First-principles data

C15H16O5 (space group P-1) by r2SCAN+rVV10 → calculated smallest direct band-gap energy E_g,dir 2.75 eV
double perovskite La2CuIrO6 (space group P-1) by DFT-HSE06 → calculated smallest direct band-gap energy E_g,dir 0.83 eV
Ba2Zn(BO3)2 (space group R-3m) by DFT-HSE06 → calculated smallest direct band-gap energy E_g,dir 5.66 eV, calculated E_g (with SOC) 5.66 eV
CdFe2I6Cl2 (space group P-3) by r2SCAN+U+rVV10 → calculated smallest direct band-gap energy E_g,dir 1.57 eV, calculated E_g (with SOC) 1.29 eV
ZrSn2Cl8 (space group C2/m) by r2SCAN+rVV10 → calculated smallest direct band-gap energy E_g,dir 2.77 eV, calculated E_g (with SOC) 2.59 eV
Cs2LiBi (space group Cmcm) by DFT-HSE06 → calculated smallest direct band-gap energy E_g,dir 1.14 eV, calculated E_g (with SOC) 0.75 eV, calculated direct gap E_g,dir with spin-orbit coupling included 0.86 eV
K4NiF6 (space group R-3c) by DFT-HSE06 → calculated smallest direct band-gap energy E_g,dir 6.56 eV
K2Co3(P2O7)2·2H2O (space group P21/c) by DFT-HSE06 → calculated smallest direct band-gap energy E_g,dir 4.78 eV
SrCa2MoO6 (space group P21/c) by DFT-HSE06 → calculated smallest direct band-gap energy E_g,dir 4.00 eV, calculated E_g (with SOC) 3.68 eV
AlRu2O6 (space group P321) by DFT-HSE06 → calculated smallest direct band-gap energy E_g,dir 0.66 eV
InAlCr2O6 (space group R3) by DFT-HSE06 → calculated smallest direct band-gap energy E_g,dir 4.35 eV
Rb2PaBr4Cl2 (space group C2/m) by DFT-HSE06 → calculated smallest direct band-gap energy E_g,dir 3.32 eV
Mn2SiO4 (space group Pnma) by DFT-HSE06 → calculated smallest direct band-gap energy E_g,dir 3.79 eV
Rb3CaMn2Cl9 (space group P-3m1) by DFT-HSE06 → calculated smallest direct band-gap energy E_g,dir 5.80 eV
CaCr4(PO4)4 (space group P1) by DFT-HSE06 → calculated smallest direct band-gap energy E_g,dir 2.19 eV
Na2CrSnBr6 (space group P1) by DFT-HSE06 → calculated smallest direct band-gap energy E_g,dir 2.29 eV, calculated E_g (with SOC) 2.28 eV
Rb2GeO2Se (space group C2/m) by DFT-HSE06 → calculated smallest direct band-gap energy E_g,dir 3.71 eV, calculated E_g (with SOC) 3.68 eV
GdFeON (space group Pca21) by DFT-HSE06 → calculated smallest direct band-gap energy E_g,dir 2.75 eV
Sb2TeS5 (space group Cmcm) by DFT-HSE06 → calculated smallest direct band-gap energy E_g,dir 0.82 eV, calculated E_g (with SOC) 0.67 eV, calculated direct gap E_g,dir with spin-orbit coupling included 0.81 eV
Co(VO)2(PO4)2 (space group P21/c) by DFT-HSE06 → calculated smallest direct band-gap energy E_g,dir 3.40 eV
KHgAuSe2 (space group P2/c) by DFT-HSE06 → calculated smallest direct band-gap energy E_g,dir 2.60 eV, calculated E_g (with SOC) 1.97 eV, calculated direct gap E_g,dir with spin-orbit coupling included 2.56 eV
BaRhF6 (space group R-3m) by DFT-HSE06 → calculated smallest direct band-gap energy E_g,dir 2.25 eV
Ba4Si3Br2 (space group P21/c) by DFT-HSE06 → calculated smallest direct band-gap energy E_g,dir 0.74 eV, calculated E_g (with SOC) 0.70 eV
orthorhombic CaHfO3 (space group Pnma) by GW (G₀W₀@r2SCAN) → calculated smallest direct band-gap energy E_g,dir 6.88 eV, Z_VBM 0.78, Z_CBM 0.83, calculated E_g (with SOC) 6.81 eV, calculated direct gap E_g,dir with spin-orbit coupling included 6.81 eV